First-principles data

antipolar orthorhombic (Pbca) Hf0.5Zr0.5O2 with Y on 3.12% of the cation sites and P on 3.12% of the cation sites, stress-free, one quasi-random Hf15Zr15YPO64 cell by r2SCAN+rVV10 => volume per cation site 33.61 Å³
wurtzite GaN with Ca on 16.7% of the cation sites and Si on 16.7% of the cation sites, (0001) film at -2% biaxial strain, one quasi-random Ga32Ca8Si8N48 cell, lowest unconstrained path found for polarization reversal in 48 formula units by r2SCAN+rVV10 => volume per cation site (at the transition state) 23.46 Å³, c/a ratio (at the transition state) 1.703, calculated band gap (at the transition state) 1.84 eV
wurtzite-structure AlN with 6.25% cation-site occupancy by silicon and 2.08% charge-compensating metal-site vacancies, (0001) film at -2% biaxial strain, one quasi-random Al44Si3N48 cell, uniform polarization reversal through the layered hexagonal structure by r2SCAN+rVV10 => volume per cation site (at the transition state) 18.22 Å³, c/a ratio (at the transition state) 1.508, calculated band gap (at the transition state) 3.98 eV
polar o-ZrO2 with 6.25% of the cations replaced by In and 1.56% of the O sites left vacant as compensation, (001) film at 0% biaxial strain, one quasi-random Zr30In2O63 cell, uniform polarization reversal through the tetragonal structure by r2SCAN+rVV10 => volume per cation site (at the transition state) 34.09 Å³, calculated band gap (at the transition state) 3.92 eV
Y- and H-doped o-HfO2 (Pca2₁), Y on 6.25% of cation sites and H on 3.12% of anion sites, stress-free, one quasi-random Hf30Y2O62H2 cell, lowest unconstrained path found for polarization reversal in 32 formula units by r2SCAN+rVV10 => volume per cation site (at the transition state) 33.13 Å³, calculated band gap (at the transition state) 4.80 eV
sphalerite-type AlN with Li and Si occupying 12.5% and 25% of the cation sublattice, respectively, stress-free, one quasi-random Al30Si12Li6N48 cell by r2SCAN+rVV10 => volume per cation site 20.21 Å³
tetragonal (P42/nmc) Hf0.5Zr0.5O2 with Ba on 6.25% of the cation sites and Nb on 12.5% of the cation sites, stress-free, one quasi-random Hf13Zr13Nb4Ba2O64 cell by r2SCAN+rVV10 (remark: the tetragonal cell is distorted, and is tetragonal only on average) => volume per cation site 34.85 Å³
polar orthorhombic HfO2 (space group Pca2_1) with 6.25% of the cations replaced by Sr and 12.5% by Ta, stress-free, one quasi-random Hf26Ta4Sr2O64 cell, uniform polarization reversal through the tetragonal structure by r2SCAN+rVV10 => volume per cation site (at the transition state) 33.62 Å³, calculated band gap (at the transition state) 4.10 eV
non-polar orthorhombic (Pbcn) Hf0.5Zr0.5O2 with Sc on 9.38% of the cation sites and V on 9.38% of the cation sites, stress-free, one quasi-random Hf13Zr13Sc3V3O64 cell by r2SCAN+rVV10 => volume per cation site 35.76 Å³
polar o-Hf0.5Zr0.5O2 with 3.12% of the cations replaced by Ba and 1.56% of the O sites left vacant as compensation, (001) film at +1% biaxial strain, one quasi-random Zr16Hf15BaO63 cell, uniform polarization reversal through the tetragonal structure by r2SCAN+rVV10 (remark: the tetragonal structure is distorted) => volume per cation site (at the transition state) 34.46 Å³, calculated band gap (at the transition state) 4.34 eV
GaN in the flat-layer P6_3/mmc-type hexagonal structure (planarity imposed), 16.7% of cation sites occupied by In, clamped to the wurtzite phase's (0001) plane at +3% biaxial strain, one quasi-random Ga40In8N48 cell by r2SCAN+rVV10 => volume per cation site 23.38 Å³, c/a ratio 1.458, mean in-plane stress (positive if tensile) -4.0 GPa
wurtzite GaN with Zn on 8.33% of the cation sites and Zr on 8.33% of the cation sites, (0001) film at -2% biaxial strain, one quasi-random Ga40Zn4Zr4N48 cell, uniform polarization reversal through the layered hexagonal structure by r2SCAN+rVV10 => volume per cation site (at the transition state) 22.70 Å³, c/a ratio (at the transition state) 1.663, calculated band gap (at the transition state) 2.03 eV